Calculated properties

Task: estimate the r²SCAN+rVV10 result for Al12C5S8 (#82).
Answer: bulk modulus B 104 GPa

Task: estimate the r²SCAN+rVV10 result for La2YMgO5Cl (Pcca).
Answer: bulk modulus B 98 GPa

Task: estimate the DFT-r2SCAN result for In6N13Zr9 (#160).
Answer: bulk modulus B 119 GPa

Task: estimate the DFT-r2SCAN result for Al16Cu12NaO48Th2Tl (#65).
Answer: bulk modulus B 230 GPa